First-principles data

* half-Heusler SnNiTh: r2SCAN occupation n_5s per Sn atom 1.3, band center ε_5s − E$_{VBM}$ of occupied Sn states -7.20 eV, occupation n_5p per Sn atom 2.9, band center ε_5p − E$_{VBM}$ of occupied Sn states -1.97 eV
* Ga$_{16}$Rh$_3$ (space group Ccce, No. 68): r2SCAN volume 16.7 A^3/atom
* MgIrAl (space group P-62m), 193Ir Mössbauer spectrum: r2SCAN site-averaged isomer shift δ$_{IS}$ (rel. to Ir metal) 1.60 mm/s
* Al$_3$AsSe$_3$ (space group Cm, No. 8): r2SCAN+rVV10 band center ε_4p − E$_{VBM}$ of occupied Se states -3.16 eV
* Ti$_4$Y$_2$Ba$_6$O$_{17}$ (space group P6$_3$/mmc, No. 194): r2SCAN average Bader volume of Ba 23.7 Å^3, average Bader volume of Y 12.0 Å^3, average Bader volume of Ti 7.5 Å^3, average Bader volume of O 15.1 Å^3
* MgZrCoPt (space group F-43m): r2SCAN R(450 nm) 49 %, R(550 nm) 53 %, R(633 nm) 49 %, R(650 nm) 49 %
* GaMg$_5$Y$_6$ (space group Cmmm, No. 65): r2SCAN R(450 nm) 53 %, R(550 nm) 54 %, R(633 nm) 55 %, R(650 nm) 55 %
* Cs3LaAc2O6 (space group C2/m): r2SCAN energy above the ground-state hull 6 meV per atom, atomisation energy per atom 5.26 eV per atom, ρ 6.74 g cm⁻³, DFT+SOC formation energy -2.751 eV per atom
* Ga$_3$Au$_2$Mg$_2$ (space group C2/m, No. 12): r2SCAN (remark: metallic, and in good metals electrons carry most of the heat) Pugh's ratio B/G 3.32, longitudinal wave velocity 3.70 km/s, transverse acoustic velocity 1.72 km/s, mean sound velocity v$_m$ 1.93 km/s, Debye temperature (Θ$_D$) 219 K, minimum lattice thermal conductivity 0.57 W/m·K
* Ce$_2$Na$_2$Cl$_7$ (space group Imm2, No. 44): r2SCAN+U shortest Na–Cl distance 2.79 Å, shortest Ce–Cl distance 2.85 Å
* Y$_4$Si$_7$ (space group C2/m, No. 12): r2SCAN elastic constant C$_{44}$ 45.9 GPa, elastic constant C$_{55}$ 42.9 GPa, elastic constant C$_{66}$ 55.8 GPa, elastic constant C$_{15}$ 8.4 GPa, elastic constant C$_{25}$ 6.2 GPa, elastic constant C$_{35}$ 8.7 GPa
* AlBiTe$_3$ (space group P2$_1$/m, No. 11): r2SCAN+rVV10 shortest Al–Te distance 2.54 Å, shortest Bi–Te distance 3.03 Å
* C$_{13}$H$_{13}$NOSe (space group P-1, No. 2): r2SCAN+rVV10 electron effective mass m* 20.00 m₀
* PdZr$_4$Ge (space group P4/mcc, No. 124): r2SCAN elastic constant C$_{11}$ 204 GPa, elastic constant C$_{12}$ 96.9 GPa, elastic constant C$_{13}$ 81.9 GPa, elastic constant C$_{33}$ 217 GPa, elastic constant C$_{44}$ 52.2 GPa, elastic constant C$_{66}$ 31.6 GPa
* GaRhYLa (space group Amm2, No. 38): r2SCAN elastic constant C$_{44}$ 33.0 GPa, elastic constant C$_{55}$ 33.4 GPa, elastic constant C$_{66}$ 23.5 GPa
* BiAu$_2$Sb (space group Pmmn, No. 59): r2SCAN+rVV10 minimum Au–Au interatomic distance 2.77 Å, shortest Au–Sb distance 2.86 Å, shortest Au–Bi distance 3.01 Å
* Ba2Mg6Al3 (space group P-62m): r2SCAN CIELAB lightness L* 78, CIELAB a* 0.00, CIE 1976 b* coordinate -6, C* 6
* Al$_4$Au$_8$Ca (space group I4/mmm, No. 139): r2SCAN interband part of Im ε(ω) at a photon energy of 0.5 eV 143, interband part of Im ε(ω) at a photon energy of 0.75 eV 60, interband part of Im ε(ω) at a photon energy of 1 eV 46, interband part of Im ε(ω) at a photon energy of 1.25 eV 35, interband part of Im ε(ω) at a photon energy of 1.5 eV 24, interband part of Im ε(ω) at a photon energy of 2 eV 13
* C$_{14}$H$_{12}$CuN$_2$O$_8$S$_2$ (space group P-1, No. 2): r2SCAN+rVV10 shifted to the HSE06 gap refractive index at 589 nm for light polarized at 49° to a 1.56, refractive index at 589 nm for light polarized at 47° to a 1.90, refractive index n at 32° from [010] (λ = 589 nm) 1.91
* UCa$_2$Tl$_3$Te$_6$ (space group C2/m, No. 12): r2SCAN+rVV10 hole mass 7° off the ab-plane normal 0.59 m₀, b-axis hole effective mass 0.61 m₀, valence-band hole effective mass at an angle of 7° to a 1.2 m₀
* Ni$_9$Mg$_3$GeC$_2$ (space group P-3m1, No. 164): r2SCAN avg. Bader charge (Mg) 1.60 e, avg. Bader charge (Ni) -0.25 e, avg. Bader charge (Ge) -0.42 e, avg. Bader charge (C) -1.08 e
* MgPd4Ga3 (space group R-3m): r2SCAN (remark: metallic, and in good metals electrons carry most of the heat) Pugh's ratio B/G 3.46, longitudinal wave velocity 4.58 km/s, transverse acoustic velocity 2.09 km/s, mean sound velocity v$_m$ 2.36 km/s, Debye temperature (Θ$_D$) 286 K, minimum lattice thermal conductivity 0.81 W/m·K
* monoclinic CoTaO₄ (cobalt tantalum oxide) (space group P2/c, no. 13): r2SCAN+U B$_0$ 236 GPa
* PbBaCs$_2$F$_6$ (space group Fm-3m, No. 225): r2SCAN enthalpy of formation -3.12 eV per atom
* Y$_5$SbSe$_5$ (space group C2/m, No. 12): r2SCAN+rVV10 R(450 nm) 23 %, R(550 nm) 19 %, R(633 nm) 12 %, R(650 nm) 11 %
* BaFe$_2$P$_4$O$_{14}$ (space group P-1, No. 2): r2SCAN+U V$_{zz}$ at the Ba nucleus 13.1 ×10²¹ V/m², EFG asymmetry (Ba) 0.66, modulus of the barium nuclear quadrupole coupling e²Qq/h 74.7 MHz, highest-frequency Ba NQR line 39.9 MHz, V$_{zz}$ at the Fe nucleus -1.01 ×10²¹ V/m², EFG asymmetry (Fe) 0.34
* Ru$_2$BaSi$_2$ (space group Fddd, No. 70): r2SCAN interband part of Im ε(ω) at a photon energy of 0.5 eV 38, interband part of Im ε(ω) at a photon energy of 0.75 eV 27, interband part of Im ε(ω) at a photon energy of 1 eV 23, interband part of Im ε(ω) at a photon energy of 1.25 eV 17, interband part of Im ε(ω) at a photon energy of 1.5 eV 14, interband part of Im ε(ω) at a photon energy of 2 eV 14
* RbCaSnCl5 (space group C2/c): r2SCAN+rVV10 calculated spin-orbit-corrected direct band-gap energy 3.71 eV
* Zn$_3$AgZr$_{12}$ (space group P4/mmm, No. 123): r2SCAN R(450 nm) 55 %, R(550 nm) 63 %, R(633 nm) 64 %, R(650 nm) 63 %
* V$_2$La$_5$KO$_{13}$ (space group C2/m, No. 12): r2SCAN n-type DOS effective mass 7.0 m₀, effective density of states at the conduction band edge at room temperature 4.7e+20 per cm³, energy separation between the two lowest conduction bands 0.00 eV, hole mass 3.6 m₀, valence band DOS mass 5.1 m₀, hole effective density of states (Nv) at room temperature 2.9e+20 per cm³
* thallium manganese fluoride (space group Pm-3m, No. 221): r2SCAN+U total magnetic moment per atom 0.00 Bohr magnetons per atom
* Zn$_2$Ni$_2$La (space group I4/mmm, No. 139): r2SCAN occupation n_3d per Zn atom 10, band center ε_3d − E$_F$ of occupied Zn states -7.36 eV